First-principles data

## O4 P1 Sb1 (Cmcm)
HSE06 hybrid DFT results
calculated band gap: 5.02 eV

## Cl6 In1 U1 (R3̄)
r²SCAN+U results
calculated band gap: 1.52 eV

## Tb2Se3 (Pnma)
HSE06 hybrid DFT results
remark: 4f levels left out
calculated band gap: 0.96 eV

## Sr6BiSb2P (P21/c)
HSE06 hybrid DFT results
calculated band gap: 1.20 eV

## Ca1 F4 Ni1 (C2/c)
r²SCAN+U results
calculated band gap: 5.25 eV

## Fr2WOCl5 (I4mm)
HSE06 hybrid DFT results
calculated band gap: 2.70 eV

## Ca1 Hf2 N3 (P6₃/mmc)
HSE06 hybrid DFT results
calculated band gap: 0.00 eV

## Ag3 Br6 I2 Np1 (C2/m)
r²SCAN+U results
calculated band gap: 0.00 eV